c-elemental silicon, substitutional Mn impurity, charge 0, spin 3/2, about C3v symmetry, nucleus: Mn with 4 Si at 2.42 to 2.48 Å, part of the defect and with the most spin by HSE (remark: may be spin-contaminated) => spin-up minus spin-down electron count in the atom's Voronoi cell 4.173 electrons, s-orbital spin population in the atom's PAW sphere 0.042 electrons, d-orbital spin population in the atom's PAW sphere 3.912 electrons
4H-SiC [P63mc], Ti on Si's site, 4H polytype, charge -1, spin 1/2, on the quasi-cubic site of Si, about C1 symmetry, nucleus: Ti with 4 C at 2.02 to 2.12 Å, part of the defect and with the most spin by DD-PBE0 on HSE06 geometries (remark: not fully relaxed; sensitive to the k-mesh) => spin-up minus spin-down electron count in the atom's Voronoi cell 0.757 electrons
monoclinic hafnium(IV) oxide, Si replacing Hf, charge +1, spin 1/2, about C1 symmetry, nucleus: Hf with 7 O at 2.02 to 2.39 Å, 2.07 Å from the atom with the most spin by r2SCAN on HSE06 geometries => spin-up minus spin-down electron count in the atom's Voronoi cell -0.013 electrons
β-trisilicon tetranitride, As replacing N, charge -3, spin 1/2, on the N site with 3 Si at a mean 1.74 Å, about C1 symmetry, nucleus: Si with 3 N at 1.80 to 1.98 Å and 1 As at 2.28 Å, 2.28 Å from the atom with the most spin by r2SCAN on HSE06 geometries (remark: this charge is never the stable one) => spin-up minus spin-down electron count in the atom's Voronoi cell 0.110 electrons
alpha-quartz SiO2 [P3221], Al on Si's site next to Al on Si's site, charge -1, spin 1/2, about C1 symmetry, nucleus: Si with 4 O at 1.58 to 1.63 Å, 3.59 Å from the atom with the most spin by HSE => spin-up minus spin-down electron count in the atom's Voronoi cell 0.000 electrons
zircon-type hafnium(IV) silicate, oxygen–silicon divacancy (Va_O–Va_Si), charge -1, spin 1/2, about C1 symmetry, nucleus: Si with 4 O at 1.62 to 1.63 Å, 5.46 Å from the atom with the most spin by HSE (remark: this charge is never the stable one) => spin-up minus spin-down electron count in the atom's Voronoi cell 0.000 electrons